DFT-r2SCAN gives Ca2Cu8Sb3As in Amm2 a formation energy per atom of -0.30 eV per atom.
When WO3 (monoclinic, P21/c) is measured, the formation enthalpy is -842.7 kJ/mol (298 K). WC predicts that alpha-WO3 in P4/nmm, no. 129 has a formation energy per atom of -2.18 eV per atom.
r²SCAN+rVV10 predicts that MnGa in R-3m (remark: doubtful: it includes the strain energy of another functional's geometry) has a formation energy per atom of -0.19 eV per atom.
PET-MAD-S 1.6 (machine-learned potential) predicts that AuAsTe in P21/c has a formation energy per atom of 0.01 eV per atom.